Within PBEsol, LaRhIn2 (space group #63) is found to have a mean density of states in a window of roughly ±0.4 eV centred on EF of 0.494 states/eV per atom.